DFT results

ωB97M-V//r²SCAN+rVV10 run on beta-Si3N4 (0001) with 6.0 OH and 6.0 NH groups per nm², HfCl4 adsorbed on a full inhibitor layer of bis(dimethylamino)dimethylsilane (bound by SiMe2(NMe2)2 + H* → SiC4H12N* + C2H7N; 2.0 per nm²), supercell area of 1.50 nm² (remark: not checked against measurements; the slab has a lower form) finished: molecular adsorption energy (negative if bound) = -0.96 eV
optB88-vdW//r²SCAN+rVV10 run on bare ruthenium(0001), tetrakis(dimethylamido)hafnium adsorbed on a full inhibitor layer of pivalic acid (bound by tBuCOOH → C5H9O2* + ½ H2; 3.8 per nm²), supercell area of 1.57 nm² (remark: not checked against measurements) finished: molecular adsorption energy (negative if bound) = -0.87 eV
optB88-vdW//r²SCAN+rVV10 run on bare TiN(100), bis(cyclopentadienyl)dihydridomolybdenum adsorbed on a full inhibitor layer of acetylacetone (enol) (bound by Hacac → C5H7O2* + ½ H2; 3.4 per nm²), less one molecule per cell,, 1.78 nm² cell (remark: not checked against measurements) finished: molecular adsorption energy (negative if bound) = -0.65 eV
HSE06-D3(BJ)//r²SCAN+rVV10 run on SiOCH, modeled as methylated amorphous SiO2 with 2.8 Si-CH3 and 1.4 OH per nm², NH3 adsorbed on a full inhibitor layer of (dimethylamino)trimethylsilane (bound by SiMe3(NMe2) + H* → SiC3H9* + C2H7N; 0.7 per nm²), supercell area of 1.45 nm² (remark: r2SCAN+rVV10 missed its lab check on layers' densities and losses; one patch of a glass that a learned potential made; the slab may have a lower form) finished: molecular adsorption energy (negative if bound) = -0.37 eV
r²SCAN+rVV10 run on bare molybdenum(110), bis(cyclopentadienyl)dihydridomolybdenum adsorbed on a full inhibitor layer of aniline (bound by aniline → C6H6N* + ½ H2; 2.6 per nm²), less one molecule per cell,, supercell area of 1.54 nm² (remark: not checked against measurements) finished: molecular adsorption energy (negative if bound) = -2.22 eV
optB88-vdW//r²SCAN+rVV10 run on bare copper(111), methoxo(methyl)bis(methylcyclopentadienyl)hafnium adsorbed on a full inhibitor layer of acetic acid (bound by AcOH → C2H3O2* + ½ H2; 6.7 per nm²), less one molecule per cell,, supercell area of 1.48 nm² (remark: not checked against measurements; the inhibitors move aside, over an unknown barrier) finished: molecular adsorption energy (negative if bound) = -0.89 eV
HSE06-D3(BJ)//r²SCAN+rVV10 run on a-HfO2 slab with 6.7 surface OH per nm², bis(ethylcyclopentadienyl)ruthenium adsorbed on a full inhibitor layer of 3-hexyne (bound by hexyne + H* → C6H11*; 2.5 per nm²), supercell area of 1.19 nm² (remark: not checked against measurements; one patch of a glass that a learned potential made) finished: molecular adsorption energy (negative if bound) = -0.75 eV
rev-vdW-DF2//r²SCAN+rVV10 run on bare tungsten(110), tetrakis(dimethylamido)hafnium adsorbed on a full inhibitor layer of C6H6 (bound by C6H6 → C6H5* + ½ H2; 2.7 per nm²), supercell area of 1.48 nm² (remark: not checked against measurements) finished: molecular adsorption energy (negative if bound) = -0.79 eV